- ZnInAsSe (#160): PBEsol+D3 volume 25.3 Å3/atom
- GaAl2P2N (#44): DFT-PBEsol volume 16.7 Å3/atom